DFT results

La3In3AlGe2 (space group P-62m) by r2SCAN => electric field gradient (EFG) Vzz at lanthanum nuclei 7.07 ×10²¹ V/m², (Vxx − Vyy)/Vzz at the La site 0.18, magnitude of e²qQ/h at the La site 35.2 MHz, position of the highest-frequency peak in the lanthanum NQR spectrum 7.52 MHz, electric field gradient (EFG) Vzz at indium nuclei -5.22 ×10²¹ V/m², (Vxx − Vyy)/Vzz at the In site 0.12
intermetallic CaGdNi2Zn (space group Imm2) by r2SCAN => electric field gradient (EFG) Vzz at zinc nuclei 7.68 ×10²¹ V/m², (Vxx − Vyy)/Vzz at the Zn site 0.48, magnitude of e²qQ/h at the Zn site 22.6 MHz, position of the highest-frequency peak in the zinc NQR spectrum 6.52 MHz
La4Ni2In3 (space group P2/m) by r2SCAN => electric field gradient (EFG) Vzz at nickel nuclei -8.23 ×10²¹ V/m², (Vxx − Vyy)/Vzz at the Ni site 0.62, magnitude of e²qQ/h at the Ni site 32.2 MHz, position of the highest-frequency peak in the nickel NQR spectrum 17.1 MHz
YPdSb2 (space group P4/nmm) by r2SCAN => electric field gradient (EFG) Vzz at yttrium nuclei -1.70 ×10²¹ V/m², (Vxx − Vyy)/Vzz at the Y site 0.00, electric field gradient (EFG) Vzz at palladium nuclei 3.16 ×10²¹ V/m², (Vxx − Vyy)/Vzz at the Pd site 0.00, magnitude of e²qQ/h at the Pd site 50.4 MHz, position of the highest-frequency peak in the palladium NQR spectrum 15.1 MHz
silver chromium fluoride AgCrF6 (space group P-1) by r2SCAN+U => electric field gradient (EFG) Vzz at silver nuclei -18.4 ×10²¹ V/m², (Vxx − Vyy)/Vzz at the Ag site 0.36, electric field gradient (EFG) Vzz at chromium nuclei -7.79 ×10²¹ V/m², (Vxx − Vyy)/Vzz at the Cr site 0.85, magnitude of e²qQ/h at the Cr site 28.3 MHz, position of the highest-frequency peak in the chromium NQR spectrum 15.7 MHz
terbium iron silicide TbFeSi (space group P4/nmm) by r2SCAN => electric field gradient (EFG) Vzz at iron nuclei -0.51 ×10²¹ V/m², (Vxx − Vyy)/Vzz at the Fe site 0.68, electric field gradient (EFG) Vzz at silicon nuclei 0.64 ×10²¹ V/m², (Vxx − Vyy)/Vzz at the Si site 0.56
RuTe8Cl2 (space group C2/c) by r2SCAN+rVV10 => electric field gradient (EFG) Vzz at ruthenium nuclei -3.52 ×10²¹ V/m², (Vxx − Vyy)/Vzz at the Ru site 0.31, magnitude of e²qQ/h at the Ru site 39.2 MHz, position of the highest-frequency peak in the ruthenium NQR spectrum 11.5 MHz
monocalcium ferrite (space group Fd-3m) by r2SCAN+U => electric field gradient (EFG) Vzz at oxygen nuclei -4.31 ×10²¹ V/m², (Vxx − Vyy)/Vzz at the O site 0.10, magnitude of e²qQ/h at the O site 2.67 MHz, position of the highest-frequency peak in the oxygen NQR spectrum 0.799 MHz
intermetallic CaRhPdAl5 (space group Imm2) by r2SCAN => electric field gradient (EFG) Vzz at palladium nuclei -2.49 ×10²¹ V/m², (Vxx − Vyy)/Vzz at the Pd site 0.61, magnitude of e²qQ/h at the Pd site 39.7 MHz, position of the highest-frequency peak in the palladium NQR spectrum 11.2 MHz
yttrium indium sulfide YIn3S6 (space group P21/m) by r2SCAN => electric field gradient (EFG) Vzz at yttrium nuclei 2.45 ×10²¹ V/m², (Vxx − Vyy)/Vzz at the Y site 0.66
Y2ZrSi2 (space group P4/mbm) by r2SCAN => electric field gradient (EFG) Vzz at silicon nuclei 2.57 ×10²¹ V/m², (Vxx − Vyy)/Vzz at the Si site 0.44
ZnNi2O3(O2) (space group C2/m) by r2SCAN+U => electric field gradient (EFG) Vzz at zinc nuclei -8.00 ×10²¹ V/m², (Vxx − Vyy)/Vzz at the Zn site 0.38, magnitude of e²qQ/h at the Zn site 23.6 MHz, position of the highest-frequency peak in the zinc NQR spectrum 6.89 MHz
BaCo2Ge2 (space group I4/mmm) by r2SCAN => electric field gradient (EFG) Vzz at barium nuclei -10.3 ×10²¹ V/m², (Vxx − Vyy)/Vzz at the Ba site 0.30, magnitude of e²qQ/h at the Ba site 58.8 MHz, position of the highest-frequency peak in the barium NQR spectrum 29.8 MHz, electric field gradient (EFG) Vzz at cobalt nuclei 1.55 ×10²¹ V/m², (Vxx − Vyy)/Vzz at the Co site 0.15
intermetallic Mg2Au4Zn (space group C2/m) by r2SCAN => electric field gradient (EFG) Vzz at magnesium nuclei 1.13 ×10²¹ V/m², (Vxx − Vyy)/Vzz at the Mg site 0.21, magnitude of e²qQ/h at the Mg site 5.41 MHz, position of the highest-frequency peak in the magnesium NQR spectrum 1.61 MHz, electric field gradient (EFG) Vzz at zinc nuclei -1.83 ×10²¹ V/m², (Vxx − Vyy)/Vzz at the Zn site 0.96
ScAlGe (space group Pnma) by r2SCAN => electric field gradient (EFG) Vzz at scandium nuclei -1.43 ×10²¹ V/m², (Vxx − Vyy)/Vzz at the Sc site 0.39, magnitude of e²qQ/h at the Sc site 7.58 MHz, position of the highest-frequency peak in the scandium NQR spectrum 1.60 MHz, electric field gradient (EFG) Vzz at aluminum nuclei 1.19 ×10²¹ V/m², (Vxx − Vyy)/Vzz at the Al site 0.55
Na4PoS (space group I41/amd) by r2SCAN+rVV10 => electric field gradient (EFG) Vzz at sodium nuclei -0.34 ×10²¹ V/m², (Vxx − Vyy)/Vzz at the Na site 0.33, magnitude of e²qQ/h at the Na site 0.852 MHz, position of the highest-frequency peak in the sodium NQR spectrum 0.433 MHz, electric field gradient (EFG) Vzz at polonium nuclei -7.57 ×10²¹ V/m², (Vxx − Vyy)/Vzz at the Po site 0.00
Y2Fe2RhIr2B4 (space group Fmmm) by r2SCAN => electric field gradient (EFG) Vzz at boron nuclei 1.00 ×10²¹ V/m², (Vxx − Vyy)/Vzz at the B site 0.58, magnitude of e²qQ/h at the B site 0.978 MHz, position of the highest-frequency peak in the boron NQR spectrum 0.516 MHz
intermetallic ScTiNi2Sn2 (space group R3m) by r2SCAN => electric field gradient (EFG) Vzz at scandium nuclei -0.50 ×10²¹ V/m², (Vxx − Vyy)/Vzz at the Sc site 0.00, magnitude of e²qQ/h at the Sc site 2.68 MHz, position of the highest-frequency peak in the scandium NQR spectrum 0.575 MHz, electric field gradient (EFG) Vzz at titanium nuclei 0.38 ×10²¹ V/m², (Vxx − Vyy)/Vzz at the Ti site 0.00
lithium thallium tin sulfide LiTlSnS2 (space group C2/m) by r2SCAN+rVV10 => electric field gradient (EFG) Vzz at tin nuclei -15.3 ×10²¹ V/m², (Vxx − Vyy)/Vzz at the Sn site 0.16
barium bismuth iodide Ba5BiI5 (space group C2/m) by r2SCAN+rVV10 => electric field gradient (EFG) Vzz at bismuth nuclei 8.75 ×10²¹ V/m², (Vxx − Vyy)/Vzz at the Bi site 0.92, magnitude of e²qQ/h at the Bi site 89.3 MHz, position of the highest-frequency peak in the bismuth NQR spectrum 13.8 MHz
intermetallic Fr3LiPb4 (space group Cmcm) by r2SCAN => electric field gradient (EFG) Vzz at lithium nuclei -0.145 ×10²¹ V/m², (Vxx − Vyy)/Vzz at the Li site 0.01, magnitude of e²qQ/h at the Li site 0.140 MHz, position of the highest-frequency peak in the lithium NQR spectrum 0.070 MHz
intermetallic PrGa2Al2 (space group I4/mmm) by r2SCAN => electric field gradient (EFG) Vzz at gallium nuclei 2.54 ×10²¹ V/m², (Vxx − Vyy)/Vzz at the Ga site 0.00, magnitude of e²qQ/h at the Ga site 10.5 MHz, position of the highest-frequency peak in the gallium NQR spectrum 5.25 MHz, electric field gradient (EFG) Vzz at aluminum nuclei -1.05 ×10²¹ V/m², (Vxx − Vyy)/Vzz at the Al site 0.00
intermetallic ScPd4Au (space group Cmmm) by r2SCAN => electric field gradient (EFG) Vzz at scandium nuclei 0.51 ×10²¹ V/m², (Vxx − Vyy)/Vzz at the Sc site 0.02, magnitude of e²qQ/h at the Sc site 2.70 MHz, position of the highest-frequency peak in the scandium NQR spectrum 0.578 MHz
scandium osmium oxide Sc6OsO12 (space group R-3) by r2SCAN => electric field gradient (EFG) Vzz at scandium nuclei -5.79 ×10²¹ V/m², (Vxx − Vyy)/Vzz at the Sc site 0.50, magnitude of e²qQ/h at the Sc site 30.8 MHz, position of the highest-frequency peak in the scandium NQR spectrum 6.43 MHz